crystal & system & theory & mean length of the Bi atom's bonds to the host (in the top atomic layer) [Å] & mean length of the Bi atom's bonds to the host (in the second atomic layer) [Å] & mean length of the Bi atom's bonds to the host (in the third atomic layer (between the dimer rows)) [Å] & mean length of the Bi atom's bonds to the host (in the third atomic layer (under a dimer row)) [Å] & mean length of the Bi atom's bonds to the host (in the fourth atomic layer (between the dimer rows)) [Å] & mean length of the Bi atom's bonds to the host (in the fourth atomic layer (under a dimer row)) [Å] \\
\hline
clean Si(001)-2×1 & neutral Bi atom on Si's site, 2.36 nm² cell & r²SCAN+rVV10 & 2.72 & 2.68 & 2.66 & 2.84 & 2.65 & 2.65 \\